First-principles data

At the DD-RSH-CAM level, interstitial Ni in diamond cubic Si [Fd-3m] shows a nearest-neighbor Ni-Si distance (charge state +1) of 2.32 angstrom and a nearest-neighbor Ni-Si distance (charge state 0) of 2.29 angstrom.

At the DFT (r2SCAN) level, substitutional Ni on the Si site in ordered Ge$_{0.25}$Si$_{0.75}$ [P$\bar{4}$m2] (an ordered alloy, on the 1c site with 4 Si neighbours at a mean 2.36 Å) shows a nearest-neighbor Ni-Si distance (charge state 0) of 2.20 angstrom, a magnitude of the Ni displacement from its lattice site for defect charge 0 of 0.21 angstrom, a nearest-neighbor Ni-Si distance (charge state -1) of 2.20 angstrom and a magnitude of the Ni displacement from its lattice site for defect charge -1 of 0.17 angstrom.